At the rev-vdW-DF2 level, the reaction CN* → C* + N* on Rh(111) precovered with 5.0 CH3C per nm² (1.01 nm² cell) (remark: the barrier may be too low, as DFT didn't follow the whole path) shows a stretched C-N bond length in the TS geometry (bond breaking) of 1.90 angstrom, an imaginary frequency of the transition state (magnitude, rigid slab) of 238 1/cm, a net QTAIM charge on the adsorbate in the transition state of -0.91 e and a ΔZPE‡ (forward) of -0.05 eV.
According to rev-vdW-DF2, the dissociation of adsorbed CH₃N into adsorbed CH₃ and N on Mo(111) has a stretched C-N bond length in the TS geometry (bond breaking) of 1.94 angstrom, an imaginary frequency of the transition state (magnitude, rigid slab) of 556 1/cm, a net QTAIM charge on the adsorbate in the transition state of -1.19 e and a ΔZPE‡ (forward) of -0.09 eV.